DFT results

compound, symmetry, system, theory, ΔH_f [eV atom⁻¹]
hexagonal Li3P, -, -, DFT (r2SCAN), -0.80
LuSF, "P6_3/mmc, hexagonal", -, r2SCAN+rVV10, -3.25
CeSi, "P4/mmm, tetragonal", -, DFT (r2SCAN), -0.51
CsInSn2Te6, "P1, triclinic", -, HSEsol, -0.45
W5Sb2S11Br2, P1, -, DFT (PBE), -0.70
TaPtGa, "F-43m, cubic", -, DFT (PBE), -0.58
TiV4Al2C3, "R-3m, rhombohedral", -, DFT (r2SCAN), -0.67
AlSiCN, "P3m1, trigonal", -, r2SCANh, -0.48
MnCo2B3, Cmcm, -, DFT (r2SCAN), -0.29
LaYMg4Si4, "P4/mmm, tetragonal", treated as non-magnetic, DFT (r2SCAN), -0.47
KBaRe2O6, "Fm-3m, cubic", -, DFT (r2SCAN), -2.09
RhH2, P63mc, -, DFT (r2SCAN), 0.04
Li2TcO3, "C2/m, monoclinic", -, DFT (r2SCAN), -2.00
Ti2Tl2C, P63/mmc, -, DFT (r2SCAN), -0.46
Ag2ZnCl4, "P2_1/m, monoclinic", -, DFT (r2SCAN), -0.91
Mg2(PO4)(OH), P-1, -, DFT (PBE), -2.37
Mg2ZnNi3O6, Pmmm, -, DFT (r2SCAN), -1.84
Y2ScC4S, Immm, -, DFT (r2SCAN), -0.77
Hg2RhTaO6, "R32, rhombohedral", -, DFT (r2SCAN), -1.40
Cu2AlCrO4, R-3m, -, r2SCAN+U, -2.04
LiCaYF6, "C2/c, monoclinic", -, DFT (r2SCAN), -4.08
Cu2Cr5Se8, "P-3m1, trigonal", -, r2SCAN+rVV10, -0.66
LiTi3O2N2, "C2/m, monoclinic", -, DFT (r2SCAN), -2.40
ThNi3Ir2, "Cmmm, orthorhombic", -, DFT (r2SCAN), -0.52
La3GaSbN3, P63/m, no spin, r2SCAN+rVV10, -1.19
Bi2ThO3F4, "P6_3/mmc, hexagonal", -, DFT (r2SCAN), -2.86
Y4Th3O12, "P-1, triclinic", -, DFT (r2SCAN), -3.95
Li3Co2Si2, "R-3m, rhombohedral", -, DFT (r2SCAN), -0.30
Mo2BC, "Cmcm, orthorhombic", -, DFT (PBE), -0.27
MnCrF4, "I4_1md, tetragonal", -, r2SCAN+U, -2.79
Ag4Cl5F3, Pm, -, DFT (r2SCAN), -0.79
GdPtCu4, "F-43m, cubic", -, r2SCAN+rVV10, -0.39